Simulation summary

| formula | system | method | remark | vertical transition level for charge -2 to -1 above the VBM of 4H-SiC [eV] | ionic relaxation energy in charge state -1 after a vertical transition from charge state -2 [eV] | ΔQ (-1/-2) [amu^½ Å] |
|---|---|---|---|---|---|---|
| near-interfacial C-site Si in the SiO2/4H-SiC(1-100) system | 0.2 Å into the amorphous SiO2 from interface 1, at a site bonded to 1 O + 3 Si | HSE06 hybrid DFT | one site in one model; one charge is only metastable; this method missed its lab check | 3.32 | 0.68 | 2.6 |